First-principles data

| Formula | Symmetry | Case | Method | Remark | Result |
|---|---|---|---|---|---|
| CrB-type ZrSi | - | - | GGA-PBEsol | doubtful | ⟨vF⟩ 4.902 10⁵ m/s |
| VWNbRu | F4̄3m, cubic | - | GGA-PBEsol | doubtful | ⟨vF⟩ 2.808 10⁵ m/s |
| Hf₂PdIr | Fm3̄m, cubic | - | r2SCAN meta-GGA | doubtful | ⟨vF⟩ 4.919 10⁵ m/s |
| ZnSi | R3̄m, rhombohedral | constrained to the ZnAl lattice | r2SCAN meta-GGA | doubtful | ⟨vF⟩ 11.30 10⁵ m/s |
| Cu₂IrAg | P4/mmm, tetragonal | - | GGA-PBEsol | doubtful | ⟨vF⟩ 4.658 10⁵ m/s |
| Y2NiIn | P4/mmm | - | DFT-LDA | doubtful | ⟨vF⟩ 4.104 10⁵ m/s |
| L12 Au₃Cu | - | - | TASK | - | ⟨vF⟩ 9.839 10⁵ m/s |
| AuInSn₂ | P4mm, tetragonal | - | GGA-PBEsol | doubtful | ⟨vF⟩ 8.651 10⁵ m/s |
| Ba₂ZnCu | P4/mmm, tetragonal | constrained to the Ba₂AuCu lattice | r2SCAN+D3(BJ) | doubtful | ⟨vF⟩ 3.790 10⁵ m/s |
| MgMoRh₂ | P4/mmm, tetragonal | - | WC | doubtful | ⟨vF⟩ 4.918 10⁵ m/s |
| PdAg₃ | Pm3̄m, cubic | - | vdW-DF3-opt2 | - | ⟨vF⟩ 9.081 10⁵ m/s |
| MgGa2Ge | P4/mmm | - | DFT-LDA | doubtful | ⟨vF⟩ 8.818 10⁵ m/s |
| L12 PtPd₃ | - | (001)-plane biaxial strain: -3% | MS-B86bl | doubtful | ⟨vF⟩ 2.731 10⁵ m/s |
| 4H-Cu | P63/mmc | - | DFT-LDA | doubtful | ⟨vF⟩ 9.823 10⁵ m/s |
| NiAs-type TiS | - | (101̄0)-plane biaxial strain: -0.8% | r2SCAN+rVV10 | - | ⟨vF⟩ 2.815 10⁵ m/s; energy difference ΔE with respect to the unstrained lattice 1.611 meV per atom; mean biaxial stress (tension positive) -2.146 GPa |
| Pt₃Al | P6̄m2, hexagonal | - | HISS | doubtful | ⟨vF⟩ 9.553 10⁵ m/s |
| NiAuBi₂ | P3̄m1, trigonal | - | r2SCAN+rVV10 | doubtful | ⟨vF⟩ 6.648 10⁵ m/s |
| InGaNBi | P3m1, trigonal | - | rMS-RPBEl | doubtful | ⟨vF⟩ 7.739 10⁵ m/s |
| Nb₂MoZn | P4/mmm, tetragonal | uniaxial strain ε = -0.75% along [110] | HSE06 hybrid DFT | doubtful | ⟨vF⟩ 5.131 10⁵ m/s |
| Pd2In | R3m | - | r2SCAN meta-GGA | doubtful | ⟨vF⟩ 6.688 10⁵ m/s |
| Y₂IrIn | P4/mmm, tetragonal | - | AM05 | doubtful | ⟨vF⟩ 3.414 10⁵ m/s |
| ordered Ba₀.₇₅Sr₀.₂₅ | P6̄m2, hexagonal | - | HISS | doubtful | ⟨vF⟩ 2.077 10⁵ m/s |
| SrPb₂Bi | P4/mmm, tetragonal | (110)-plane biaxial strain: +0.8% | sX-LDA | - | ⟨vF⟩ 6.494 10⁵ m/s |
| ZrGa₂Al | P4/mmm, tetragonal | - | DFT-LDA | doubtful | ⟨vF⟩ 6.944 10⁵ m/s |
| Sc₂RhZn | P4/mmm, tetragonal | - | GGA-PBEsol | doubtful | ⟨vF⟩ 3.777 10⁵ m/s |
| Zr₂AgAl | P4/mmm, tetragonal | uniaxial strain ε = +1% along [110] | HSE06 hybrid DFT | - | ⟨vF⟩ 4.229 10⁵ m/s; energy difference ΔE with respect to the unstrained lattice 0.394 meV per atom; longitudinal stress in uniaxial tension (+) or compression (−) 0.922 GPa |
| La₃Sn | Pm3̄m, cubic | - | DFT-LDA | doubtful | ⟨vF⟩ 3.501 10⁵ m/s |
| ZnAl | R3̄m, rhombohedral | - | HSE06 hybrid DFT | doubtful | ⟨vF⟩ 13.66 10⁵ m/s |
| ordered HfIn₀.₅Ga₀.₅ | P4/mmm, tetragonal | - | DFT-LDA | doubtful | ⟨vF⟩ 4.169 10⁵ m/s |
| LaBr₂ | R3m, rhombohedral | (0001)-plane biaxial strain: +1.2% | r2SCAN+D3(BJ) | - | ⟨vF⟩ 1.016 10⁵ m/s; energy difference ΔE with respect to the unstrained lattice 1.943 meV per atom; mean biaxial stress (tension positive) 0.670 GPa |
| L21 MnCo₂Al | - | - | vdW-DF-C09 | - | ⟨vF⟩ 1.510 10⁵ m/s; spin polarization near the Fermi level 85.67 %; maximum local spin moment 2.508 μ_B |
| ZrPtCu₂ | P4/mmm, tetragonal | - | HSE06 hybrid DFT | doubtful | ⟨vF⟩ 3.488 10⁵ m/s |